Formula, Symmetry, Functional, Remark, Result, measured
Ru11IrO48, "C2, monoclinic", r²SCAN+rVV10, -, shear modulus of elasticity 12 GPa; modulus of elasticity 28 GPa, -
Y3Ni6Zn5, "Immm, orthorhombic", r²SCANh, -, theoretical bandgap 0.0 eV, -
Ba7TiTa8O16N8, "Pm, monoclinic", r2SCAN, -, theoretical bandgap 0.0 eV, -
neodymium orthoferrite (NdFeO3), "Pnma, orthorhombic", r²SCANh, 4f levels left out, theoretical bandgap 3.1 eV, optical gap 2.06 eV (orthorhombic)